crystal & symmetry & case & theory & computed bandgap energy [eV] & experimental value \\
\hline
Sr₄As₂O & I4/mmm & - & PBEsol & 1.07 & - \\
Ge₃Si₃N₈ & Pm & +1.5% biaxial strain in the (100) plane & HSE06@PBE & 4.57 & - \\
Mo₅TaN₆ & C2/m & +2.4% uniaxial strain along [010] & PBE & 0.00 & - \\
Mo₃Nb₂HfN₆ & P3m1 & -1.5% uniaxial strain along [1-100] & PBEsol & 0.00 & - \\
CsKMgSe2 & P-4m2 & - & GW (G0W0@PBE) & 2.86 & - \\
CaF2 & Fm-3m & -0.5% biaxial strain in the (111) plane & HSE06@PBE & 9.86 & unstrained CaF2 (fluorite, Fm-3m): band gap 12.2 eV (low temperature) \\
WN2 & P63/mmc & - & HSE06@PBE & 1.95 & - \\
half-Heusler titanium cobalt antimonide & F-43m & -1% biaxial strain in the (111) plane & GW (G0W0@PBEsol) & 1.41 & - \\
Ge2As2Te5 & P-3m1 & - & HSE06@PBE & 0.54 & - \\
SrSc2TiO6 & R32 & - & HSE06 & 3.48 & - \\
NiCu & Pmmn & +1.5% biaxial strain in the (001) plane & PW91 & 0.00 & - \\
HfTiO4 & P-4m2 & on the lattice of HfZrO4 & BLYP & 1.99 & HfTiO4 (orthorhombic, Pbcn): optical gap 3.42 eV (film, as deposited, indirect allowed transition, XPS Hf:Ti 0.48:0.52, optical absorption) \\
PtPdSi & I-4m2 & on the lattice of PtNiSi & PBEsol & 0.00 & - \\
HCdOBr & P6₃mc & - & LDA & 1.41 & - \\
1T-tin(IV) selenide & - & +1.5% biaxial strain in the (0001) plane & PBEsol0 & 1.34 & SnSe2 (P-3m1): band gap 1.0 eV (n-type) \\
Zn3SSe2 & P3m1 & +0.5% uniaxial strain along [1-100] & PBE+D3(BJ) & 1.43 & - \\